Q: What does r2SCAN give for Cd₂K₂STeSe (Cm, #8)?
A: The atomic volume is 31.7 Å3/atom.

Task: estimate the PBEsol result for TaSbRh₆ (P4/mmm, #123) (-1.2% uniaxial strain parallel to [110]).
Answer: atomic volume 14.5 Å3/atom

Task: estimate the HSE06+D3(BJ) result for Sn₂WTaS₈ (P3m1, #156).
Answer: atomic volume 19.3 Å3/atom

Task: estimate the SOGGA result for InHgPTe (R3m, #160).
Answer: atomic volume 29.2 Å3/atom